compound & space group & theory & magnetization M [μ_B/atom] \\
\hline
CaLa$_{4}$Co$_{2}$ & P-1 & r²SCAN & 0.00 \\
Fr$_{2}$MnVS$_{4}$ & C2/c & r2SCAN+rVV10 & 0.00 \\